Task: estimate the r2SCAN meta-GGA result for Sn2AlFe3 [P6/mmm].
Answer: B0 108 GPa